{"compound": "Cs₂IBr", "space_group": "P4/mmm, No. 123", "method": "GW (G₀W₀@PBE)", "theoretical Eg^dir [eV]": 5.842}
{"compound": "corundum divanadium trioxide", "space_group": "R3̄c, No. 167", "method": "DFT (LDA)", "remark": "doubtful", "average DOS within approximately ±0.2 eV of the Fermi level [states/eV per atom]": 0.588, "spin polarisation of the electronic states near the Fermi level [%]": -0.21}
{"compound": "zinc-blende cadmium(II) telluride", "space_group": "F4̄3m, No. 216", "system": "(001) in-plane biaxial strain of -1%", "method": "PW91", "energy difference ΔE with respect to the unstrained lattice [meV/atom]": 0.875, "mean biaxial stress (tension positive) [GPa]": -0.386}
{"compound": "RbGeBrI₂", "space_group": "Cm, No. 8", "system": "uniaxial ε_[001] = +3.6%, ε⊥ = 0", "method": "PBE+D3(BJ)", "effective mass of electrons [m0]": 0.27}
{"compound": "Pb₂ZrTiO₆ (lead zirconate titanate 50/50)", "space_group": "Fm3̄m, No. 225", "method": "DFT (r2SCAN)", "remark": "doubtful", "effective mass of electrons [m0]": 0.78}
{"compound": "Sc₄C₃N", "space_group": "Pm3̄m, No. 221", "method": "DFT (PBEsol)", "lowest optical phonon frequency at Γ (imaginary shown as negative) [cm-1]": 227.1}
{"compound": "HfSTe", "system": "sheet", "method": "DFT (r2SCAN)", "in-plane ⟨Y2D⟩ [N/m]": 66.84}
{"compound": "InAlN2", "space_group": "P3m1", "system": "+3% uniaxial strain along [0001]", "method": "GW (G₀W₀@PBEsol)", "theoretical Eg^dir [eV]": 1.408, "expt.": "Al0.5In0.5N (alloy, wurtzite, P63mc): optical gap 2.56 eV (film, sputtered on sapphire, degenerate n-type 10^20-10^21 cm-3, Burstein-Moss shifted)"}